First-principles data

compound, system, method, remark, "removal energy at the easiest site found, with any ligands taken from the surface [eV]"
"initially bare Si(100), with buckled dimers (p(2×2)), after adsorbing 5.1 Br per nm²", "removal of one surface atom as SiBr2(g), 1.18 nm² cell", rev-vdW-DF2//r2SCAN+rVV10, not checked against measurements; an upper bound, 4.78